DFT results

[r2SCAN] Ti₂RuPt₅ (#55): compression modulus = 263 GPa
[r2SCAN] Zr4MnN2 (Cmcm): compression modulus = 148 GPa
[r2SCAN] W₂Mo₆Cr (#164): compression modulus = 255 GPa
[r2SCAN] Mn₂Fe₅Al (#139): compression modulus = 143 GPa